r²SCAN predicts that NbPt [No. 10] has a Pt-site bond length averaged over the 12 nearest neighbours of 2.840 Å. r²SCAN gives PtAgCu₂ [No. 10] a Pt-site bond length averaged over the 12 nearest neighbours of 2.710 Å. r²SCAN predicts that PtCu₂Al₂ [No. 8] has a Pt-site bond length averaged over the 12 nearest neighbours of 2.673 Å. r²SCAN predicts that PtAl₇ [No. 12] has a Pt-site bond length averaged over the 12 nearest neighbours of 2.781 Å.